Simulation summary

Q: What does r2SCAN + SOC give for RbSiH3 (P21/m)?
A: The hole-band spin splitting is 0.00 meV, the linear spin-splitting coefficient for holes is 0.00 eV Å, the conduction-band spin splitting is 0.00 meV and the conduction band spin splitting parameter α<sub>c</sub> is 0.00 eV Å.

Q: What does r2SCAN+U give for CrFeLi<sub>2</sub>O<sub>4</sub> (P-1)?
A: The hull distance is 12 meV atom⁻¹ and the density is 4.32 g/cm3.